Simulation summary

* lutetium scandium aluminum oxide Lu2ScAlO6 (space group R-3), R-3 order with 64% unlike pairs: DFT-PBE (remark: doubtful: it includes the strain energy of another functional's geometry) energy relative to the R-3 order with 73% unlike pairs 34.12 meV/atom